Computed values

stack of monoclinic HfO2(010) between TiN(001) electrodes with 7.5 more O per nm², interface (2) | r2SCAN (remark: one small model of the interface; the same calculation in HSE06 failed its lab check) | oxide conduction band minimum relative to the Fermi level: 1.93 eV
ligand substitution reaction [Ru(NH3)(H2O)5]³⁺ + NH3 → [Ru(NH3)2(H2O)4]³⁺ + H2O in water | ωB97M-V/SMD//B3LYP-D4 with no outer waters (remark: this method missed its lab check; the method's mean absolute error on like measurements is 8.1 log units) | base-10 logarithm of the binding constant K at 25 °C: 11.5 | ΔG° of reaction at 25 °C: -65.6 kJ/mol
HfO2 on Si(110) with an interfacial SiO2 layer, Si atom (bonded to 4 O at 1.60 to 1.64 Å; 4.0 Å from the defect's centre; 1.4 Å into the amorphous SiO2 from the Si/SiO2 interface at the channel's upper face) at a Si dangling bond (backed by three Si, a centre of the Pb family) (charge 0; spin moment 1 μB; 0.9 Å into the Si from the Si/SiO2 interface at the channel's upper face) in a stack | HSE06 ΔSCF (remark: atoms' shifts narrowly missed their lab check; one small model of the interface; the mean of any spin-split line; the frozen core made Si's shifts 12% too large in test molecules) | XPS binding-energy shift of Si 2p from the same atom's defect-free value: 0.06 eV
uncovered (111) face of CoSi2 with a terminal silicon–cobalt–silicon trilayer, surface Co atom (bonded to 7 Si, and to Al of the adsorbate; 0.6 Å below the adsorbate-free surface's top heavy atom) beside reacted AlMe2Cl (split into CH3AlCl (on Co and Si) and CH3 (on Si)), adsorption density 0.91 nm⁻² | r2SCAN on r2SCAN+rVV10 geometries (remark: other products may be lower) | ground-state QTAIM charge of Co: -1.57 e | Bader charge on core-ionised Co, counting the hole's positive charge: -1.16 e
Ru (0001), bare, reaction Hf(NMe2)4 → C8H23HfN4* + H* (by C-H scission; Hf(NMe2)4 = tetrakis(dimethylamido)hafnium) at a full inhibitor layer of (dimethylamino)trimethylsilane (bound by SiMe3(NMe2) → SiC5H14N* + ½ H2; 1.9 per nm²), less one molecule per cell,, supercell area of 1.57 nm² | optB88-vdW//r2SCAN+rVV10 (remark: not checked against measurements; an unconfirmed saddle; the inhibitors move aside, over an unknown barrier) | TS energy relative to separated reactants: -1.88 eV | ΔE_TS, inhibited minus uninhibited surface, each at its best site: 0.85 eV
a-HfO2 with a surface OH coverage of 6.7 per nm², reaction [C6H6N]* + MoO2Cl2 → Cl* + [C6H6N]MoO2Cl at a full inhibitor layer of aniline (bound by aniline + OH* → C6H6N* + H2O; 4.2 per nm²), A = 1.19 nm², P = 10 Pa | transition-state theory on HSE06-D3(BJ)//r2SCAN+rVV10 (remark: not checked against measurements; an unconfirmed saddle; one patch of a glass that a learned potential made; with estimated vibrations) | base-10 logarithm of the unimolecular rate constant from the adsorbed state in s⁻¹ at 400 °C: 5.0
gas-phase CH3⁺ formation via e⁻ + HNiPr2 → CH3CHNHCH(CH3)2 + CH3⁺ + 2e⁻, parent molecule: diisopropylamine | PBE0-D3(BJ)//ωB97X-D3(BJ) | thermochemical reaction threshold ΔE(0 K): 13.24 eV
H abstraction from adsorbed AlH2(N(CH3)2), giving AlH(N(CH3)2)* + H*, on W(110) | harmonic transition-state theory on optB88-vdW//rev-vdW-DF2 (remark: the same calculation in rev-vdW-DF2 missed its lab check on barriers) | log₁₀ of the forward rate constant k_f (s⁻¹) at 200 °C: 12.5 | log₁₀ of the forward rate constant k_f (s⁻¹) at 300 °C: 12.6 | log₁₀ of the forward rate constant k_f (s⁻¹) at 400 °C: 12.7 | log10(k_rev/s⁻¹) at 300 °C, per site at unit coverages: 10.9 | common logarithm of the reaction probability per molecule striking the surface from the gas at 300 °C: 0.0
Me2AlCl adsorbed on the Si(100)-(2×1) surface with each dimer atom capped by one Cl, associative (non-dissociative) adsorption at 0.85 nm⁻² | RPA+rSE@PBEsol//r2SCAN+rVV10 (remark: not checked against measurements; counts from the monomer, though the vapour can be largely dimers; at best metastable, as a reacted form is lower in r2SCAN+rVV10) | adsorption energy, defined as E(adsorbate/surface) − E(surface) − E(free adsorbate): -0.40 eV
[Zn(C4H4O4)(H2O)5]⁰(aq), octahedral, singlet, ligand bound by 1 carboxyl O; ligand, in any protonation state: succinate | B3LYP-D4/C-PCM with no outer waters | r(Zn–O_carboxyl): 2.074 Å | minimum Zn–O(H2O) bond distance: 2.135 Å | greatest zinc–oxygen bond length to an aqua ligand: 2.153 Å
Mo(110) with 3.6 × 10¹⁴ Cl atoms/cm² adsorbed onto its 0.5 ML (2×1) phase of threefold-hollow O, cell area 1.12 nm² | rev-vdW-DF2//r2SCAN+rVV10 (remark: a rebuilt layer, which a real surface needn't reach; r2SCAN+rVV10 missed its lab check on level shifts) | work function: 5.38 eV | ΔΦ relative to the unmodified surface: 0.05 eV
the reactant complex of the gas-phase oxidative addition RhCl(PF3) + H2O → RhH(OH)Cl(PF3), triplet | PW6B95-D3(BJ)//ωB97X-D3(BJ) (remark: not checked against measurements) | enthalpy at 298 K with respect to the infinitely separated reactants: -56.4 kJ/mol
SrRuO3/t-BaTiO3 (P4mm)/SrRuO3 (001) junction with SrO-terminated electrodes at zero bias (short circuit), 17 cation-containing layers counted from one interface to the other in the polarization direction, TiO2 facing the electrodes, film at -1% equibiaxial strain, cubic SrRuO3 perovskite strained into registry with it, atomically abrupt, monodomain | r2SCAN+rVV10 (remark: not checked against measurements) | mean cation Bader charge q_Bader in cation plane 13: 2.29 e | mean cation Bader charge q_Bader in cation plane 14: 1.56 e | mean cation Bader charge q_Bader in cation plane 15: 2.30 e | mean cation Bader charge q_Bader in cation plane 16: 1.56 e | mean cation Bader charge q_Bader in cation plane 17: 2.28 e
orthorhombic YOsB4 in Pbam, geometry optimized at the r²SCAN level, axis convention c < a < b | LAK | ballistic-limit conductance per cross-sectional area, current crossing the (111) plane: 0.237 ×10¹⁵ S/m²
gaseous YBr | PBE0-D3(BJ) | d(Y-Br), centre to ligand: 2.537 Å | q_IAO of the central Y: 0.35 e | net atomic charge of the central yttrium atom by Bader partitioning: 0.71 e
monoclinic tantalum ditelluride in C2/m, crystal structure from r²SCAN, cell edges b, c, a in order of increasing length | PBEsol + Boltzmann transport with a constant mean free path (remark: not checked against measurements; without dispersion, so weakly bound layers or chains may lie too far apart) | orbital contribution to the transverse MR ratio (3-axis avg., B·λ = 100 T·nm): 3.5 % | orbital contribution to the transverse MR ratio (3-axis avg., B·λ = 1000 T·nm): 68 % | ordinary (orbital) longitudinal magnetoresistance averaged over three axes at a field–mean-free-path product of 100 T nm: 2.4 % | ordinary (orbital) longitudinal magnetoresistance averaged over three axes at a field–mean-free-path product of 1000 T nm: 35 %